First-principles data

| crystal | space group | case | method | result |
|---|---|---|---|---|
| DyCuNiGe2 | I-4m2 | -4.5% uniaxial strain along [100] | MACE-MPA-0 (machine-learned potential) | E(ε) − E(0) 12.97 meV atom⁻¹; σ (uniaxial, tension positive) -5.344 GPa |
| CoPdNi2Si4 | Pm | +1.5% biaxial strain in the (001) plane | PET-MAD-S 1.6 (machine-learned potential) | E(ε) − E(0) 4.843 meV atom⁻¹; average of the two in-plane principal stresses (tension taken as positive) 3.896 GPa |